N12-SX run on HCdOF, (010) film, about 11 Å thick (on the ordered crystal's own axes), with Cl for the outermost F finished: VBM depth below vacuum = 8.08 eV
GGA-PBEsol run on PdAgCu4Sn2 in Pm, neutral Sn on the Cu site (site 1 of 4), 32-atom simulation cell finished: DOS near E_F (about ±0.4 eV) = 0.280 states/eV per atom